First-principles data

Q: What does r2SCAN give for Cr3Si4 (I4/mmm)?
A: The worst-axis resistivity scaling figure of merit ρ_0 × λ is 39.9 ×10⁻¹⁶ Ω m².

Task: estimate the r2SCAN result for Nb2VMn5B2 (P4/mbm, No. 127).
Answer: worst-axis resistivity scaling figure of merit ρ_0 × λ 31.3 ×10⁻¹⁶ Ω m² and transport spin polarization 13 %